Calculated properties

According to vdW-DF3-opt2, monoclinic Ti₃Se₂S₄ [C2/m, no. 12] has a formation energy of -1.38 eV atom⁻¹.
According to DFT-LDA, monoclinic ordered Mg₀.₂₅Zn₀.₇₅S₀.₅Se₀.₅ [Pm, no. 6] has a computed electronic band gap of 1.53 eV.
According to r²SCAN, orthorhombic ordered Nb₀.₅Ta₀.₅Mo₂ [Cmmm, no. 65] (+1.5% shear strain between [100] and [001]) (remark: without LO-TO splitting) has a maximum zone-center phonon frequency (no LO-TO splitting) of 275 cm^-1.
According to MACE-MPA-0 (machine-learned potential), orthorhombic In₂Ba [Imma, no. 74] has a lowest q = 0 optical phonon frequency ν_opt (minus sign if imaginary) of 50.31 cm^-1.
At the r2SCAN+D3(BJ)-ATM level, chalcopyrite ZnSiP2 [I-42d] (-3% uniaxial strain along [110]) shows a strain energy per atom of 8.461 meV/atom and a σ (uniaxial, tension positive) of -4.894 GPa.
At the r2SCAN+D3(BJ) level, rhombohedral NaN₃ [R3̄m, no. 166] shows a computed Eg^dir of 4.867 eV.
At the MS2 level, trigonal PtRh₂Cu₃ [P3m1, no. 156] shows a computed electronic band gap of 0.00 eV.
According to HSE, tetragonal In₂AgCa₃ [P4/mmm, no. 123] has a volume of 27.9 A^3/atom.
At the SevenNet-l3i5 (machine-learned potential) level, orthorhombic Ag₄AuPd₃Sc₄ [Imm2, no. 44] shows an incompressibility of 106 GPa.
According to WC, tetragonal TlHCl [I4/mmm, no. 139] has a me* of 0.55 m0.
According to DFT-LDA, hexagonal Al₂Rh₃La [P6/mmm, no. 191] has a formation energy of -0.89 eV atom⁻¹.
At the r²SCAN level, RbAuC2 [P42/mmc] shows a computed electronic band gap of 2.23 eV.